Computed values

When NbMnFeSi (F-43m) is calculated with r²SCAN, the energy separation ΔE to the next valence band is 0.00 eV.
We ran r²SCAN on cubic CrSbSe (P2₁3, #198) and found that its occupation n_4p per Se atom is 4.6 and its mean energy of the filled selenium 4p states measured from the valence band edge is -3.42 eV.
When tetragonal Ca₂Pd₄ZnSn₃ (P4̄m2, #115) is calculated with r²SCAN, the real part ε1 of the complex permittivity for 633 nm light is -9.9 and the imaginary part of the relative permittivity at 633 nm is 8.4.
We ran r2SCAN+rVV10 on CuAsTeSe (R3m) and found that its electron mass m* in the basal (ab) plane is 0.37 mₑ and its me* along c is 0.60 mₑ.